Computed values

We ran PBE on ZrSiGeO6 [P2] (remark: doubtful: the cell and its end members may not have kept one structure) and found that its ΔH_mix relative to ZrSi₂O₆ (C222) and ZrGe₂O₆ (C222) is 4.624 meV per atom.